Calculated properties

formula; functional; Stark-induced change in the band gap [meV]; Vg [V]; capacitance-equivalent thickness t_CET [nm]
Cl|Si6|NC at +1.5% strain with 16×10¹² holes per cm²; VASP (PBE, rigid bands); -85; -2.46; 1.72